Simulation summary

Compound	Space group	Method	Remark	Net moment [μB/atom]
Fe3Mn4Mo	No. 69	DFT (r2SCAN)	-	0.83
Al2GeMgO6	No. 14	DFT (r2SCAN)	-	0.00
BaSe3	No. 113	DFT (r2SCAN)	-	0.00
GePt2Ti	No. 59	DFT (r2SCAN)	-	0.00
IrV2O5	Cc	r2SCAN+U	-	0.38
ScBeCCl	P63mc	DFT (r2SCAN)	-	0.00
As2MgSe6Zr	No. 14	r2SCAN+rVV10	-	0.00
Si5Sn	No. 44	DFT (r2SCAN)	-	0.00
HfLaSe5Y	No. 36	r2SCAN+rVV10	-	0.00
O2Sn	No. 122	r2SCAN+U	-	0.00
InO5SiTb	No. 2	r2SCAN+rVV10	4f moments left out	0.00
LaO4V	No. 88	DFT (r2SCAN)	-	0.00
Hf2Si4Zn	No. 63	DFT (r2SCAN)	-	0.00
CaCePaO5F	Cm	DFT (r2SCAN)	-	0.00
BaO4Tm2	No. 62	DFT (r2SCAN)	4f moments left out	0.00
NbPdS3	No. 162	r2SCAN+rVV10	-	0.00